crystal & space group & case & theory & remark & result \\
\hline
Al2BAs3 & I-4m2 & Si substituting for B, 1 in 5 & PET-OMat-S (machine-learned potential) & - & energy of substitution -0.8 eV \\
Y2Cu3InGa4 & P-4m2 & neutral In-on-Y antisite, 30-atom cell & HSE06 & - & electronic density of states near the Fermi level (within about 0.4 eV) 0.296 states/eV per atom \\
orthorhombic In$_{4}$N$_{2}$PSb & Amm2, no. 38 & Te-on-Sb substitution (Te$_\text{Sb}$), 1 in every 4 substituted & vdW-DF2 & doubtful: it includes the strain energy of another functional's geometry & energy of substitution -0.6 eV \\
monoclinic Sn$_{3}$Ge$_{2}$Si$_{7}$ & Pm, no. 6 & C-on-Ge substitution (C$_\text{Ge}$) (next to 2 Si and 2 Sn), 1 in every 4 substituted & HSE06 & doubtful: it includes the strain energy of another functional's geometry & energy of substitution 1.8 eV \\
Ru$_{2}$Co$_{3}$ & - & (001) surface slab, ~13 Å thick ({110} of the parent cubic lattice), outermost Ru replaced by Ir & PBEsol & - & net magnetic moment μ 1.0 μB per atom \\
orthorhombic Co$_{2}$Ru$_{4}$Ge$_{2}$Si & Amm2, no. 38 & - & optB88-vdW & doubtful: it includes the strain energy of another functional's geometry & ΔE$_{f}$ -0.1 eV per atom \\
cubic LaMn$_{7}$O$_{12}$ & Im-3, no. 204 & neutral vacancy on the Mn sublattice (V$_\text{Mn}$) (4-fold site), simulation box of 40 atoms & PBEsol+DMFT & - & largest persistent d-electron local moment in the paramagnet 3.992 μ_B; instantaneous d-shell moment (maximum over sites) 4.069 μ_B \\
tetragonal BaRuIrGe$_{2}$ (100) surface & I-4m2, no. 119 & 17.1 Å slab & BLYP & doubtful: it includes the strain energy of another functional's geometry & surface formation energy 0.9 J m⁻² \\
rhombohedral W$_{4}$Cr$_{9}$ & R-3m, no. 166 & - & r2SCAN & - & mean atomic volume 13 Å³ per atom \\
monoclinic YScGa$_{6}$Al$_{4}$N$_{12}$ & C2, no. 5 & - & MACE-MPA-0 (machine-learned potential) & - & ΔE$_{f}$ -0.9 eV per atom \\
orthorhombic ZrAuGa (010) surface & Pnma, no. 62 & 8.0 Å slab & N12 & doubtful: it includes the strain energy of another functional's geometry & surface formation energy 2.0 J m⁻² \\
rhombohedral HfSn$_{2}$Se$_{6}$ & R-3, no. 148 & Te-on-Se substitution (Te$_\text{Se}$), 1 in every 24 substituted & optB88-vdW & doubtful: it includes the strain energy of another functional's geometry & energy of substitution 0.3 eV \\